DFT results

Formula  Space group  Functional  Formation enthalpy [eV atom⁻¹]
Re₃Si₄  I4/mmm, No. 139  r2SCAN  -0.26